formula  symmetry  case  method  result  measured
6H-SiC  -  -  Boltzmann equation in r²SCAN  proportion of κ_L due to wave-like phonon tunnelling at 300 K (Boltzmann equation, r2SCAN) 0.20 %; lattice thermal conductivity anisotropy ratio κ_max/κ_min at 300 K (BTE, r2SCAN) 1.57; κ_lat along the lowest-conductivity axis (T = 300 K, BTE, r²SCAN) 267.52 W/m·K; r2SCAN BTE mode-averaged phonon linewidth normalized by frequency at 300 K 0.13 %; average κ_L at 300 K (BTE, r2SCAN) 369.78 W/m·K  thermal conductivity = 5 W/(cm K) (6H, 300 K)
PHF4  P212121  -  r²SCAN+rVV10  net spin moment 0.0 μ_B/atom  -
ZnSc₈Hf₃Zr₄N₁₆  R3m, no. 160  -  DFT (r2SCAN)  reflectance difference between polarizations at 633 nm 6 points; a* − b* 56  -
SbAsTe₃  R3m, no. 160  temperature: 600, bands: hse06, carriers: holes, doping: 19  perturbation theory (r²SCAN)  ε_∞ (AMSET input) 46.5  -
HfSeS  P21/m  -  r²SCAN+rVV10  V/N 24 Å³ per atom  -
Na5Mn2AlF12  P-1  -  r²SCAN+U  maximum local moment m_max 4.16 Bohr magnetons; saturation magnetic polarisation J_s 0.00 T; energy of the lowest non-ferromagnetic order relative to the ferromagnetic state -6 meV per magnetic atom  -
FeSb(P2O7)2  Pna21  -  harmonic phonons (r²SCAN+U, with PBEsol+U's Born charges)  r2SCAN+U rms vibrational amplitude of Fe per Cartesian direction at 298 K 0.075 angstrom; r2SCAN+U iron phonon band center 239 cm^-1  -
AgAlSi₂As₄  I-4, no. 82  -  DFT (r2SCAN)  formation enthalpy -0.2 eV per atom  -